Calculated properties

Calculations on AgI (Fm-3m, cubic) with HSE06+D3 yield an energy of formation of -0.29 eV/atom. As measured, AgI (phase not stated) has a formation enthalpy of -62.3 kJ/mol (298 K).
Calculations on gamma-Ag3SI with DFT (r2SCAN) yield an energy of formation of -0.17 eV/atom.
With r2SCAN+rVV10, we obtain for Rb2CuInI6 (P1) an energy of formation of -0.95 eV/atom.
With hybrid DFT (HSE06), we obtain for PbThCl3F3 (P-6, hexagonal) an energy of formation of -2.79 eV/atom.
Calculations on Mg3W2Cl12 (P-31m, trigonal) with r2SCAN+rVV10 yield an energy of formation of -1.63 eV/atom.
Calculations on BaFe3O6 (C2/m, monoclinic) with r2SCAN+U yield an energy of formation of -1.86 eV/atom.
Calculations on YFeO2 (R-3m, rhombohedral) with DFT (r2SCAN) yield an energy of formation of -2.54 eV/atom.
With r2SCAN+rVV10, we obtain for Tl2PbSnF6 (P1, triclinic) an energy of formation of -2.26 eV/atom.
Calculations on LiNpBi (P4/nmm, tetragonal) with DFT (r2SCAN) yield an energy of formation of -0.64 eV/atom.
Calculations on ZrIrGa (P-62m) with DFT (PBE) yield an energy of formation of -0.84 eV/atom.
Calculations on TcO2 (P2_1/c, monoclinic) with DFT (r2SCAN) yield an energy of formation of -1.67 eV/atom. Experimentally, it has a formation enthalpy of -434.3 kJ/mol (298 K).
Calculations on CaYbH4 (P2_1/m, monoclinic) with DFT (r2SCAN) yield an energy of formation of -0.69 eV/atom.